HSE06 gives a Ge-on-Al substitution complexed with a C-on-N substitution in wurtzite AlN (space group P63mc) (charge +1, spin 1/2, about Cs symmetry, nucleus: Al with 3 N at 1.87 to 1.91 Å and 1 C at 1.97 Å, 1.97 Å from the atom with the most spin, mean of 2 alike) a ²⁷Al nuclear quadrupole coupling constant (NQCC) of 3.78 MHz, an asymmetry parameter of the electric-field-gradient (EFG) tensor of 0.52, a local spin population from Voronoi analysis of 0.013 electrons, a N_s↑ − N_s↓ in the atom's PAW sphere of -0.002 electrons, a local p-channel spin population (PAW-sphere projection) of 0.003 electrons and an integrated d spin density inside the atomic PAW sphere of 0.005 electrons. r2SCAN on HSE06 geometries predicts that a Zn-on-Al substitution complexed with a Zn-on-Al substitution in α-Al2O3 (charge -1, spin 1/2, about C1 symmetry, nucleus: Al with 6 O at 1.86 to 1.97 Å, 1.86 Å from the atom with the most spin) (remark: HSE06, which gave the structure, may spread the hole too far) has a ²⁷Al nuclear quadrupole coupling constant (NQCC) of -1.37 MHz and a local spin population from Voronoi analysis of -0.003 electrons.